Computed values

According to HSE06 hybrid DFT, the europium gallium nitride EuGaN (space group P4/nmm) has a theoretical Eg of 0.00 eV.